First-principles data

Within r²SCAN, Nb3O5 (space group Cc, monoclinic) is found to have a magnetic moment of 0.00 Bohr magnetons per atom.
Within r2SCAN+U, UO2 (space group Fm-3m, cubic) is found to have a magnetic moment of 0.00 Bohr magnetons per atom.
Rb2Cl13 (space group P-1) was studied in r2SCAN+rVV10, where its magnetic moment equals 0.00 Bohr magnetons per atom.
ZrNi3Si2 (space group P6/mmm, hexagonal) was studied in r²SCAN, where its magnetic moment equals 0.28 Bohr magnetons per atom.
Within r²SCAN, MoCoP (space group P21/m, monoclinic) is found to have a magnetic moment of 0.03 Bohr magnetons per atom.
Within r²SCAN, ZrMnNiAl5 (space group I4mm, tetragonal) is found to have a magnetic moment of 0.40 Bohr magnetons per atom.
Gd4C2Br3 (space group Pnma) was studied in r²SCAN, where its magnetic moment equals 0.00 Bohr magnetons per atom.
La12Co6Si (space group Im-3, cubic) was studied in r²SCAN, where its magnetic moment equals 0.04 Bohr magnetons per atom.
Within r²SCAN, RhPt2Au (space group P4/mmm) is found to have a magnetic moment of 0.48 Bohr magnetons per atom.
Within r2SCAN+U, BiCoFeO5 (space group Pbam, orthorhombic) is found to have a magnetic moment of 0.00 Bohr magnetons per atom.
Within r²SCAN, NaLi3Pa2S6 (space group C2/m, monoclinic) is found to have a magnetic moment of 0.00 Bohr magnetons per atom.
Within r²SCAN, Y7Zn2Te2 (space group Imm2, orthorhombic) is found to have a magnetic moment of 0.10 Bohr magnetons per atom.